When a neutral Ni vacancy in NiCo₂Te₄ in I4₁/amd (28-atom cell, from the pure elements) is calculated with rMS-RPBEl (remark: doubtful: it includes the strain energy of another functional's geometry), the formation energy is 0.4 eV.